First-principles data

[r2SCAN] VPd2 (Cmcm): calculated band-gap energy = 0.00 eV
[MACE-MPA-0 (machine-learned potential)] RbNaMgO2 (C2/c): volume = 16.5 Å³ per atom
[SevenNet-0+D3(BJ) (machine-learned potential)] ThCdNAs (R-3m), +1.5% uniaxial strain along [11-20]: lowest zone-center optical phonon frequency (negative if imaginary) = 55.56 cm^-1
[HSE06] RbScGeCl6 (P312), (10-10) in-plane biaxial strain of -2.25%, no out-of-plane cell relaxation: lowest zone-center optical phonon frequency (negative if imaginary) = 12.14 cm^-1
[rMS-RPBEl] Na2HfF6 (P-31m): average electron effective mass = 0.60 m_e
[HISS] AgAuSe2 (C2/m) (remark: doubtful: it relaxed to a cell whose proportions differ from the given one's by over 8%): calculated minimum direct band gap = 2.110 eV
[LDA] Al3P2Sb (P3m1), uniaxial strain ε = -1.6% along [11-20] (remark: doubtful: the gap is so narrow that the bands may be crossed or inverted): calculated band-gap energy = 0.02 eV
[GLLB-SC] Cs2SiF6 (Fm-3m): calculated band-gap energy = 13.35 eV
[LDA] Ca2ScWO6 (C2/m): E_f = -3.29 eV per atom
[r2SCAN] CdGaSn2 (P4/mmm), on the lattice of InGaSn2 (remark: doubtful): near-Fermi-level density of states (DOS, window half-width ≈ 0.2 eV) = 0.470 states/eV per atom, ⟨v_F⟩ = 11.02 10⁵ m/s
[PBEsol] Pb4SiGe3 (P3m1), -2.25% biaxial strain in the (10-10) plane, other dimensions held: lowest zone-center optical phonon frequency (negative if imaginary) = 16.97 cm^-1
[PBEsol] Ba2Sr2O3 (Cmm2): v_t (polycrystal) = 1.676 km/s, elastic Debye temperature θ_D = 184.9 K